Calculated properties

[sX-LDA] (010)-oriented IrPTe surface (space group Pmn21), thickness t = 4.9 Å (remark: doubtful: it includes the strain energy of another functional's geometry): surface energy = 1.50 J/m²
[vdW-DF-cx] (11-20)-oriented GaRhSr2 surface (space group R3m), thickness t = 8.6 Å (remark: doubtful: it includes the strain energy of another functional's geometry): surface energy = 0.86 J/m²
[LDA] (110)-oriented BiInRh surface (space group F-43m), thickness t = 16.0 Å (remark: doubtful: it includes the strain energy of another functional's geometry): surface energy = 0.98 J/m²
[r²SCAN] (101)-oriented SnIn2Rh2 surface (space group P4/mbm), thickness t = 11.4 Å: surface energy = 1.11 J/m²
[WC] (11-20)-oriented Hg2CdMgTe4 surface (space group R3m), thickness t = 11.5 Å (remark: doubtful: it includes the strain energy of another functional's geometry): surface energy = 0.31 J/m²
[WC] (110)-oriented AuPt surface (space group P4/nmm), thickness t = 7.9 Å (remark: doubtful: it includes the strain energy of another functional's geometry): surface energy = 1.94 J/m²
[vdW-DF2] Ru4Ir4Co (space group I4/mmm), (100) surface, 8.0 Å film (remark: doubtful: it includes the strain energy of another functional's geometry): surface energy = 2.13 J/m²
[GGA-PBEsol] (100)-oriented CoMn3 surface (space group I4/mmm), thickness t = 5.2 Å (remark: doubtful): surface energy = 3.39 J/m²
[r2SCAN+rVV10] (110)-oriented InAsO4 surface (space group I41/amd), thickness t = 9.7 Å (remark: doubtful: it includes the strain energy of another functional's geometry): surface energy = 0.99 J/m²
[PET-OMAD-S (machine-learned potential)] (001)-oriented CdPb2S3 surface (space group Cmcm), thickness t = 5.8 Å: surface energy = 0.16 J/m²
[r²SCAN] kotulskite (PdTe), (11-20) facet, thickness t = 12.5 Å: surface energy = 0.50 J/m²
[HSE] (001)-oriented Cr surface (space group Pm-3n), thickness t = 8.4 Å (remark: doubtful: it includes the strain energy of another functional's geometry): surface energy = 4.10 J/m² [experiment: Cr (phase not stated): mean surface energy = 2.3 J/m² (at melting point)]
[AM05] TaB2 (space group I41/amd), (100) surface, 9.5 Å film (remark: doubtful: it includes the strain energy of another functional's geometry): surface energy = 2.98 J/m²
[HISS] Sc4FeTe (space group C2/c), (001) surface, 10.1 Å film (remark: doubtful: it includes the strain energy of another functional's geometry): surface energy = 1.38 J/m²
[r²SCAN] Sc2SbSe (space group Pnma), (100) surface, 16.9 Å film: surface energy = 1.23 J/m²
[revTPSS] (100)-oriented AuKTe2 surface (space group P4/mbm), thickness t = 4.0 Å (remark: doubtful: it includes the strain energy of another functional's geometry): surface energy = 0.14 J/m²